Calculated properties

DFT-r2SCAN predicts that TiCrB3 (Cmcm) has a net magnetic moment μ of 0.00 μ_B/atom.

DFT-r2SCAN gives TaNiB (Pnma) a net magnetic moment μ of 0.00 μ_B/atom.

DFT-PBEsol gives LiTh2B3N6 (C2/c) a net magnetic moment μ of 0.00 μ_B/atom.

DFT-r2SCAN predicts that Hf$_{5}$CuAl$_{3}$ (P6$_{3}$/mcm) has a net magnetic moment μ of 0.04 μ_B/atom.

DFT-r2SCAN predicts that TiTaC (P-3m1) has a net magnetic moment μ of 0.00 μ_B/atom.

DFT-r2SCAN gives BaCuAlSi2S7 (P61) a net magnetic moment μ of 0.00 μ_B/atom.

DFT-r2SCAN predicts that TlY$_{2}$Ta$_{3}$O$_{12}$ (P2/c) has a net magnetic moment μ of 0.00 μ_B/atom.

DFT-r2SCAN gives Hf$_{2}$ReAl (Fm-3m) a net magnetic moment μ of 0.00 μ_B/atom.

DFT-r2SCAN predicts that ScNbBC (Cmcm) has a net magnetic moment μ of 0.00 μ_B/atom.

r2SCAN+rVV10 predicts that In3ClF2 (P4/nmm) has a net magnetic moment μ of 0.00 μ_B/atom.

DFT-r2SCAN predicts that LaNi3In2 (P6/mmm) has a net magnetic moment μ of 0.00 μ_B/atom.

DFT-r2SCAN predicts that Mo$_{5}$B$_{6}$ (Cmmm) has a net magnetic moment μ of 0.00 μ_B/atom.